First-principles data

When Al2GaB3N6 in P3m1 is calculated with SevenNet-l3i5 (machine-learned potential), the volume is 8.5 Å³ per atom.
When GeSi3O8 in C2 (uniaxial strain ε = -0.8% along [010]) is calculated with PBEsol, the volume is 14.4 Å³ per atom.